Simulation summary

Q: What does r2SCAN meta-GGA give for ZrSnTe (space group P4/nmm, no. 129)?
A: The intermediate-to-maximum principal plasma frequency ratio is 1, the solar absorptivity of a planar surface is 52 %, the luminous transmittance in daylight (200 nm film) is 0.00 %, the LSPR quality factor −ε′/ε″ (λ = 555 nm) is 0.00, the optical reflectivity at a wavelength of 555 nm is 49 % and the reflectance difference between polarizations at 555 nm is 2 points.